Computed values

DFT-r2SCAN run on MgZn₂Rh₃O₈ (R3̄m, rhombohedral) finished: principal EFG component V_zz at the Mg site = 0.12 ×10²¹ V/m², EFG asymmetry parameter η at the Mg site = 0.00, Mg quadrupolar coupling magnitude = 0.584 MHz, highest nuclear quadrupole resonance frequency of magnesium = 0.175 MHz, principal EFG component V_zz at the Zn site = 2.02 ×10²¹ V/m², EFG asymmetry parameter η at the Zn site = 0.00